{"compound": "ordered Sn0.25Si0.75", "space_group": "P-4m2", "method": "GFN1-xTB (tight binding)", "V/N [Å^3/atom]": 24}
{"compound": "ScTaCr4", "space_group": "F-43m", "system": "neutral Sc vacancy, 24-site supercell", "method": "r2SCAN meta-GGA", "density of electronic states g(E) within roughly 0.4 eV on either side of the Fermi level [states/eV per atom]": 0.987}
{"compound": "Ba3MnSb2O6", "space_group": "P-3m1", "method": "PBEsol+DMFT", "largest persistent d-electron local moment in the paramagnet [μB]": 4.669, "largest equal-time local magnetic moment of any d shell [μB]": 4.707}
{"compound": "BaIr4Ge6", "space_group": "I-42m", "method": "r2SCAN+rVV10+SOC", "E_form [eV atom⁻¹]": -0.4}
{"compound": "ZnMoF6", "space_group": "R-3", "system": "(11-20) surface, 5.2 Å film", "method": "HSE12s", "remark": "doubtful: it includes the strain energy of another functional's geometry", "surface energy per unit area [J/m^2]": 0.5}
{"compound": "Ba2CuO4", "space_group": "I4/mmm", "system": "substitutional Au on the Cu site, 1/5 substitution", "method": "DFT (PBEsol)", "density of electronic states g(E) within roughly 0.4 eV on either side of the Fermi level [states/eV per atom]": 0.619}
{"compound": "Rb4Cd4O2SeS3", "space_group": "P1", "method": "HSE06 hybrid DFT", "ρ [g/cm³]": 4.501, "mean NN distance [Å]": 2.496, "a-axis length [Å]": 6.899, "cell parameter along the b axis [Å]": 7.407, "unit-cell edge length c [Å]": 8.434, "average bond length from Se to its 3 closest atoms [Å]": 2.714}
{"compound": "trilithium niobate (Li3NbO4)", "space_group": "I-43m", "system": "substitutional Pb on the Li site, 1/12 substitution", "method": "DFT (PBEsol)", "substitution energy E_sub [eV]": 5.8}
{"compound": "Sc3In2AlN6", "space_group": "Pmm2", "system": "substitutional Ti on the Sc site (site 2 of 3), 1/12 substitution", "method": "HSE06 hybrid DFT", "remark": "doubtful: a missing or small moment may come from starting with too little spin, or none", "calculated largest spacing between adjacent energy levels near the Fermi level [eV]": 2.122, "total spin magnetic moment of the cell [μB]": 0.000, "largest local magnetic moment (spin contribution) [μB]": 0.001}
{"compound": "(100)-oriented CdZn4S4Se surface", "space_group": "I-4m2", "system": "7.8 Å slab", "method": "DFT (PBEsol)", "electron affinity [eV]": 3.9}
{"compound": "NiAs-type scandium monotelluride", "space_group": "P6_3/mmc", "method": "HISS", "density of electronic states g(E) within roughly 0.4 eV on either side of the Fermi level [states/eV per atom]": 0.447}
{"compound": "YSbS3", "space_group": "P21/m", "system": "(010) surface, 12.2 Å film", "method": "r2SCAN+SOC", "remark": "doubtful: it includes the strain energy of another functional's geometry", "surface energy per unit area [J/m^2]": 0.5}
{"compound": "InAl2P2As", "system": "thin film exposing the (100) face, ~8 Å thick, indexed on the ordered crystal's axes", "method": "DFT (PBEsol)", "electron affinity [eV]": 4.3}
{"compound": "Nb2WVS8", "space_group": "Pmm2", "system": "neutral S vacancy (site 1 of 4), 24-site supercell", "method": "rVV10", "average outward relaxation of the first-neighbor shell around the defect [Å]": 0.155, "largest displacement of a host atom [Å]": 0.543}
{"compound": "In6GaSb7", "space_group": "P1", "system": "neutral Sb vacancy (site 1 of 7), 28-atom cell", "method": "DFT (PBEsol)", "average outward relaxation of the first-neighbor shell around the defect [Å]": -0.263, "largest displacement of a host atom [Å]": 1.171}
{"compound": "Ti3InAl2", "space_group": "P4/mmm", "system": "substitutional Mo on the Ti site (next to 8 Al and 4 Ti), 1/12 substitution", "method": "DFT-LDA", "density of electronic states g(E) within roughly 0.4 eV on either side of the Fermi level [states/eV per atom]": 0.816}
{"compound": "(010)-oriented LaTaN2O surface", "space_group": "P2_1/m", "system": "3.9 Å slab", "method": "r2SCAN+D3(BJ)-ATM", "electron affinity [eV]": 1.4}
{"compound": "Co4Pd", "space_group": "R-3m", "system": "(10-11) surface, 4.4 Å film", "method": "optB88-vdW", "net magnetic moment μ [μ_B/atom]": 1.5}
{"compound": "Co2Pt2NiRh2", "space_group": "Pm", "method": "DFT (PBEsol)", "V/N [Å^3/atom]": 13}
{"compound": "Hg8S6TeSe", "space_group": "Pm", "method": "r2SCAN meta-GGA", "average bond length from Se to its 4 closest atoms [Å]": 2.687, "average bond length from Te to its 4 closest atoms [Å]": 2.808}
{"compound": "MgBe2Hg9S6Te6", "space_group": "Cm", "method": "PET-OMat-S (machine-learned potential)", "V/N [Å^3/atom]": 29}
{"compound": "Sc3Cu2Al", "space_group": "P4/mmm", "system": "(101) surface, 6.1 Å film", "method": "WC", "remark": "doubtful", "density of electronic states g(E) within roughly 0.2 eV on either side of the Fermi level [states/eV per atom]": 1.087}
{"compound": "Cd3STe2", "space_group": "P3m1", "system": "neutral Cd vacancy (site 6 of 6), supercell size: 48 atoms, reference: pure elements", "method": "r2SCAN meta-GGA", "energy of formation [eV]": 3.2}
{"compound": "LaPdGe2", "space_group": "Cmcm", "method": "rev-vdW-DF2", "density of electronic states g(E) within roughly 0.4 eV on either side of the Fermi level [states/eV per atom]": 0.413}
{"compound": "(001)-oriented MgNb2S4 surface", "space_group": "Pnnm", "system": "8.4 Å slab", "method": "HSE06 hybrid DFT", "ionisation energy [eV]": 4.6}
{"compound": "sudovikovite (platinum(IV) selenide)", "system": "substitutional Cd on the Pt site, 1/9 substitution", "method": "r2SCAN+D3(BJ)", "density of electronic states g(E) within roughly 0.4 eV on either side of the Fermi level [states/eV per atom]": 0.246}
{"compound": "Ga2Al3BN6", "space_group": "R3", "system": "neutral B vacancy, supercell size: 48 atoms, reference: pure elements", "method": "DFT (PBEsol)", "energy of formation [eV]": 8.1}
{"compound": "Ti4AlSiN2", "space_group": "P-6m2", "method": "r2SCAN+D3(BJ)-ATM", "density of electronic states g(E) within roughly 0.4 eV on either side of the Fermi level [states/eV per atom]": 0.419}
{"compound": "YAlSn2", "space_group": "P4/mmm", "system": "neutral Al-on-Sn antisite, 32-atom cell, from the pure elements", "method": "AM05", "remark": "doubtful: it includes the strain energy of another functional's geometry", "energy of formation [eV]": 0.3}
{"compound": "GaGeO3", "space_group": "P-31m", "system": "Al substituting for Ga, 1 in 6", "method": "DD-RSH-CAM", "calculated largest spacing between adjacent energy levels near the Fermi level [eV]": 5.489, "calculated gap between the highest occupied and lowest unoccupied levels [eV]": 5.489}
{"compound": "In2AlN3", "space_group": "R3", "system": "neutral Al vacancy (site 1 of 2), 24-site supercell", "method": "r2SCAN meta-GGA", "average outward relaxation of the first-neighbor shell around the defect [Å]": 0.378, "largest displacement of a host atom [Å]": 0.473}
{"compound": "CuZnP2O7", "space_group": "C2", "system": "neutral P vacancy, 33-site supercell", "method": "DFT (PBEsol)", "total spin magnetic moment of the cell [μB]": 5.997, "largest local magnetic moment (spin contribution) [μB]": 1.295}